caesium tetrabromozincate (Pnma) (ε_[010] = +1%, uniaxial) was studied in r2SCAN, where its d$_{max}$ from Zn to its first coordination shell equals 2.413 angstrom. BiGe$_2$SbSe$_5$ (P3m1) was studied in rev-vdW-DF2, where its mean atomic volume equals 25.9 Å3/atom. GaIn$_3$N$_4$ (R3m) was studied in RPBE, where its mean atomic volume equals 15.7 Å3/atom. Within rigid-ion Morse (force field), O$_6$Si$_2$Sn (C2) is found to have a compression modulus of 22 GPa. Ga2SeS (P63mc) was studied in PBEsol+D3, where its mean atomic volume equals 22.5 Å3/atom. Within PBE, beta-YPS is found to have a smallest first-neighbour distance of yttrium of 2.252 angstrom and a d$_{max}$ from Y to its first coordination shell of 2.326 angstrom. Within PBE, C$_3$HfSi$_2$ (P3m1) is found to have a ρ of 5.815 g/cm^3, a mean distance to the closest neighbouring atom of 1.830 angstrom, a lattice parameter a of 3.216 angstrom, a lattice parameter c of 8.630 angstrom and an average nearest-neighbor distance at the 3-coordinate Hf site of 2.082 angstrom. TiTaAl2 (Pmmm) was studied in SevenNet-0 (machine-learned potential), where its compression modulus equals 143 GPa.